Simulation summary

compound & symmetry & system & theory & remark & result \\
\hline
Ti$_6$MoCu & No. 139 & - & SOGGA & - & calculated bandgap energy 0.00 eV \\
Pt$_3$Ag$_2$ & No. 139 & (001) surface, 10.1 Å thin film & optB88-vdW & - & DOS near E$_F$ (about ±0.2 eV) 1.207 states/eV per atom \\
Ta2Mo2S3Se5 & P3m1 & neutral Ta-on-Mo antisite (site 2 of 2), 36-atom cell & HSE06 & - & DOS near E$_F$ (about ±0.4 eV) 0.377 states/eV per atom \\
CuAgHgSnS$_2$Se$_2$ & No. 1 & - & PBEsol & - & Cu$_2$HgSnS$_2$Se$_2$–Ag$_2$HgSnS$_2$Se$_2$ mixing energy (P1 endmembers as reference) 3.842 meV per atom \\
Hf3N & R-3c & - & r2SCAN & - & DOS near E$_F$ (about ±0.2 eV) 0.625 states/eV per atom \\
Pt$_5$AgZn$_4$ & No. 123 & Ag$_{Pt}^{×}$ defect (site 2 of 3), 40 atoms per supercell, pure elements as reference & SOGGA & doubtful: it includes the strain energy of another functional's geometry & formation energy 0.68 eV \\
Rh2Si & Pnma & (001) surface, 11.1 Å film & r2SCAN & - & DOS near E$_F$ (about ±0.2 eV) 0.724 states/eV per atom \\
clinopyroxene CaZnGe$_2$O$_6$ & - & (001) surface, 5.2 Å thin film & HISS & - & calculated min. direct gap 4.994 eV \\
Mg$_3$RhPd$_2$Ga$_3$ & No. 189 & - & HISS & - & DOS near E$_F$ (about ±0.4 eV) 0.284 states/eV per atom \\
NbMoSe$_4$ & - & V$_{Se}^{×}$ defect (next to 2 Mo and 1 Nb) in a sheet, 36 atoms per supercell & r2SCAN+D3(BJ)-ATM & - & work function Φ 5.45 eV \\
La$_2$AuGa$_7$ & No. 115 & Ag$_{Au}$ defect, 1/4 substitution & PBEsol & - & DOS near E$_F$ (about ±0.4 eV) 0.316 states/eV per atom \\
Ag$_2$SeO$_4$ & No. 70 & Li$_{Ag}$ defect, 1/8 substitution & PBEsol & - & substitution energy -3.40 eV \\
TiIrCuAl & No. 216 & (110) surface, 10.7 Å thin film & r2SCAN+D3(BJ)-ATM & - & DOS near E$_F$ (about ±0.2 eV) 0.628 states/eV per atom \\
Cu$_3$Co$_2$Pt$_4$ & No. 12 & - & EAM (force field) & - & volume 12.6 Å^3/atom \\
La$_2$BiS & No. 166 & Ba$_{La}$ defect, 1/14 substitution & HSE06 & - & substitution energy 0.48 eV \\
HoCd$_2$ & No. 191 & - & SevenNet-l3i5 (machine-learned potential) & - & formation energy -0.31 eV atom⁻¹ \\